DFT results

We ran DFT (r2SCAN) on CuZrB (Pmmm, orthorhombic) and found that its incompressibility is 159 GPa.